{"formula": "oxygen atom at a regular site near the amorphous Al₂O₃/amorphous InGaZnO₄ interface", "case": "1.2 Å into the amorphous Al2O3 from interface 1, total charge +1, reaction: O-H → H on another O, sought towards the channel's middle", "xc": "r²SCAN + transition-state theory with a kT/h prefactor", "remark": "one path at one site in one model; the products have a lower arrangement; not checked against measurements", "base-10 logarithm of the reverse rate constant (s⁻¹) including zero-point energy at 125 °C": 2.0, "base-10 logarithm of the reverse rate constant (s⁻¹) including zero-point energy at 400 °C": 6.7}